Simulation summary

compound  symmetry  case  method  remark  result  lab value
β-Si3N4(0001) with 6.0 NH2 and 6.0 NH per nm²  -  band of the Si-N stretch of NH2 bonded to Si (mixed with the motion of the slab's own bonds; 2 modes per cell) at the reacting site before the step N-H* + HfCp(NMe2)3 → N-Hf(C5H5)(NMe2)2* + HNMe2, 1.5 nm² cell  r2SCAN+rVV10  such values missed their lab check in r2SCAN+rVV10  harmonic wave number of the lowest-energy mode in the band 833 cm^-1; harmonic wave number of the uppermost mode in the band 841 cm^-1; harmonic wavenumber for polarization perpendicular to the surface 841 cm^-1; harmonic wavenumber ν̃ probed by an in-plane electric field 835 cm^-1  -
beta-gallium sesquioxide  No. 12  Zn_Ga defect, ground-state structure at each charge state q  hybrid DFT (HSE06)  its two charges lie on unlike sites or axes; not checked against measurements  transition level ε(0/-) measured from the VBM 0.98 eV; shift per unit pressure of the (0/-1) defect level measured from the valence band edge, E_T − E_V 3 meV/GPa; d[E_C − ε(0/-1)]/dP 43 meV/GPa  Ga2O3 (β, C2/m): defect level above the valence band = 0.79 eV (film, for Zn, deep acceptor, Zn on Ga site, Mg-Zn co-doped, optical absorption)
an isolated pair of neutral V and Y atoms  -  lowest electronic state found, relative to the separate atoms  scalar-relativistic MP2  not checked against measurements; far from CCSD(T), as second order isn't enough  interatomic potential energy U(r) at r = 1.3 Å 25.03 eV; interatomic potential energy U(r) at r = 1.4 Å 13.87 eV; interatomic potential energy U(r) at r = 1.5 Å 6.850 eV; interatomic potential energy U(r) at r = 1.6 Å 2.727 eV  -
CHF3 adsorbed on bare anatase TiO2(101)  -  coverage 0.86 per nm², intact  r2SCAN+rVV10  -  shortest bond from adsorbate F to surface Ti 2.37 Å; largest C-F bond length change upon adsorption 0.050 Å; largest C-H bond length change upon adsorption -0.003 Å  -
m-hafnium(IV) oxide  -  Naᵢ migration, path: the lowest for long-range travel within one plane, charge +1  DFT (PBEsol)  a rival form or path lies close; not checked against measurements  activation volume for migration (positive when the barrier increases with pressure) 1.7 Å3; biaxial strain sensitivity of the activation energy for migration, (001) plane, tension positive -169 meV/%; slope of the hopping barrier versus tensile strain for uniaxial loading along [100] 0 meV/%  -
Ir(111)-(2×2) with 0.25 ML of O in fcc sites  -  F atom (in F2S; bonded to S; one of 2 alike) of reacted SF4 (split into F2OS (with O from the slab, on Ir) and 2 × F (on Ir)), adsorbate coverage of 0.98 per nm²  RPBE ΔSCF on r2SCAN+rVV10 geometries  its lab check passed, but had no case like this; other products may be lower  F 1s core-level binding energy (CLBE, Fermi-level reference, aligned to one measured peak) 685.80 eV  -
F-atom loss on electron ionization of gaseous SnF₂(OH)₂ (products: SnF(OH)₂⁺ + F + 2 e⁻)  -  -  CCSD(T)//ωB97X-D3(BJ)  not checked against measurements  thermochemical onset at 0 K 13.49 eV  -
pristine surface of amorphous InGaZnO₄  -  intact adsorbed Si2H6, adsorbate coverage of 0.86 per nm²  r2SCAN on r2SCAN+rVV10 geometries  one small patch, and a learned potential made the glass; at best metastable, as a reacted form is lower  vacuum level (VL) shift due to the adsorbate, referenced to the adsorbate-free surface -0.29 eV  -
H loss from cyclo[CCH(O)CHCHCHCH]* to the surface, giving cyclo[CCCH(O)CHCHCH]* + H*, on Rh(211)  -  -  rev-vdW-DF2  -  d(C–H) at the transition state for the bond being cleaved 1.51 Å; magnitude of the imaginary frequency at the transition state in the rigid-slab approximation 741 cm^-1; q_ads(TS), net Bader charge -0.86 e; zero-point vibrational energy correction to the forward reaction barrier -0.15 eV  -
splitting of surface-bound SiI₃OCH(CH₂N(CH₃)₂)(CH₃) into surface-bound SiI₂OCH(CH₂N(CH₃)₂)(CH₃) and one iodine adatom on the NiSi(111) face terminated by both nickel and silicon  -  -  r2SCAN+rVV10//rev-vdW-DF2  the same calculation in rev-vdW-DF2 missed its lab check; it probably has a faster way to split  activation barrier relative to the adsorbed reactant 0.38 eV; E_TS − E(gas-phase reactant) -1.61 eV  -
HCHO adsorbed on fluorinated α-Al2O3(0001), with 15.3 bridging F per nm²  -  coverage 0.73 per nm², intact  RPBE-D3//r2SCAN+rVV10  not checked against measurements  electronic adsorption energy ΔE_ads, exothermic negative -0.16 eV  -
wurtzite InN  P63mc  O on N's site, charge +1, no free-carrier scattering, 1e20 defects/cm³, averaged over directions  r2SCAN + T-matrix and Boltzmann transport  this method missed its lab check on dopants that give free carriers  lattice thermal conductivity at 300 K with defect scattering from the mass difference only 117 W/m-K  -